Computed values

Calculations on CaPbSe2 (space group R-3m) with WC (remark: doubtful: it includes the strain energy of another functional's geometry) yield a heat of formation of -1.27 eV/atom.
Calculations on YSc₂Al₃N₆ (space group P3̄m1, No. 164) with DFT-PBEsol yield an elastic tensor component C44 of 149.0 GPa, a Voigt-Reuss-Hill Poisson ratio ν_VRH of 0.224, a speed of sound (longitudinal, polycrystalline) of 9.419 km s⁻¹, a transverse elastic wave velocity in the polycrystal of 5.617 km s⁻¹ and a θ_D from elastic constants of 852.4 K.
With DFT-PBEsol, we obtain for Na₂In₂OSe₃ (space group C2, No. 5) (at the lattice parameters of Na₂Ga₂OSe₃) (remark: doubtful) a static k value of 9.8.
Calculations on Na₂CuRhCl₆ (space group R3, No. 146) with PET-OMat-S+D3(BJ) (machine-learned potential) (remark: doubtful: it relaxed to a cell whose proportions differ from the given one's by over 8%; without LO-TO splitting) yield a highest-frequency Γ mode without LO–TO splitting of 316 cm-1.
Calculations on NaGdSe₂ (space group R3̄m, No. 166) (-2.4% isotropic strain within the (0001) plane) with DFT-r2SCAN yield a largest local magnetic moment (spin contribution) of 7.019 Bohr magnetons, a total energy per atom referenced to zero strain of 9.772 meV per atom and an average in-plane stress (tensile positive) of -2.575 GPa.
With DFT-PBEsol, we obtain for LaLu₅WO₁₂ (space group P1, No. 1) (remark: doubtful) a directional harmonic mean hole mass ⟨1/m_h*⟩⁻¹ of 2.345 m_0.
With PET-OMat-S+D3(BJ) (machine-learned potential), we obtain for ordered Rb₀.₅Na₀.₅Mg₀.₂₅Zn₀.₇₅As (space group Fmm2, No. 42) (under 4.5 GPa pressure) a volume per atom of 21.4 A^3/atom.
Calculations on ordered CuIn₀.₅Al₀.₅Te₂ (space group I4̄, No. 82) with r²SCAN+SOC (remark: doubtful: it includes the strain energy of another functional's geometry) yield a heat of formation of -0.38 eV/atom.
Calculations on La₄TeSe₃Cl₄ (space group Fmm2, No. 42) with DFT-r2SCAN yield an electron effective mass m* of 1.59 m_0.
Calculations on Bi₂Te₅ (space group C2/m, No. 12) with rVV10 yield a heat of formation of -0.03 eV/atom.
With DFT-r2SCAN, we obtain for CsK₂TlF₄ (space group Cm, No. 8) a directional harmonic mean hole mass ⟨1/m_h*⟩⁻¹ of 0.858 m_0, a maximum phonon frequency at Γ (simulation cell) of 236.0 cm-1 and a mixing energy relative to Cs₃TlF₄ and K₃TlF₄ in the R3m structure of 39.18 meV per atom.
Calculations on Z-phase TaCrN (space group P4/nmm) (+1% biaxial strain in the (100) plane) with rev-vdW-DF2 yield a volume per atom of 11.2 A^3/atom.
Calculations on ordered VSeBr₀.₂₅Cl₀.₇₅ (space group Cm, No. 8) with HSE06+D3(BJ) (remark: doubtful: the cell and its end members may not have kept one structure) yield a mixing energy relative to VSeBr and VSeCl in the P21/m structure of 0.916 meV per atom.
With GLLB-SC, we obtain for CuAu-ordered GaAlAs2 (space group P-4m2) (-2.25% biaxial strain in the (100) plane) a computed band gap of 1.50 eV.
With PET-OMat-S (machine-learned potential), we obtain for potassium hexachlorotitanate (space group P3̄m1, No. 164) a heat of formation of -1.96 eV/atom. When K2TiCl6 (Fm-3m) is measured, the formation enthalpy is -1747 kJ/mol.
With RPA@r²SCAN, we obtain for Mo₂B₃ (space group Imm2, No. 44) a heat of formation of -0.37 eV/atom.
Calculations on NbWSSe₃ (space group P3m1, No. 156) (-0.8% isotropic strain within the (0001) plane) with rVV10 yield a wavenumber of the lowest-lying optical phonon at the Brillouin zone centre (negative if imaginary) of 21.30 cm-1.
With DFT-r2SCAN, we obtain for BeZnPb2Sb3P (space group P1) a mass per unit volume of 6.400 g/cm³, an avg. NN distance r_NN of 2.435 Å, a unit-cell parameter a of 6.107 Å, a lattice parameter b of 6.112 Å, a lattice parameter c of 7.486 Å and a Pb-site bond length averaged over the 4 nearest neighbours of 2.856 Å.
Calculations on Ti₂InC MAX phase (uniaxially strained by -2.25% along [0001]) with DFT-PBEsol yield a wavenumber of the lowest-lying optical phonon at the Brillouin zone centre (negative if imaginary) of 72.29 cm-1.
With PET-OMAD-S (machine-learned potential), we obtain for Si₃C (space group P31m, No. 157) a speed of sound (longitudinal, polycrystalline) of 9.436 km s⁻¹, a transverse elastic wave velocity in the polycrystal of 5.499 km s⁻¹ and a θ_D from elastic constants of 742.8 K.
Calculations on LaCoSi3 (space group I4mm) with DFT-PBEsol yield a volume per atom of 16.4 A^3/atom.
Calculations on ordered Mg₀.₅Zn₀.₅Se₀.₅Te₀.₅ (space group R3m, No. 160) (-0.8% isotropic strain within the (0001) plane) with DFT-PBEsol yield a total energy per atom referenced to zero strain of 1.276 meV per atom and an average in-plane stress (tensile positive) of -0.779 GPa.
With MACE-MPA-0 (machine-learned potential), we obtain for Mg3Zn3S2Te4 (space group P3m1) (remark: without LO-TO splitting) a highest-frequency Γ mode without LO–TO splitting of 348 cm-1.
With vdW-DF-cx, we obtain for Au₆CdAg (space group Cmmm, No. 65) a heat of formation of -0.09 eV/atom.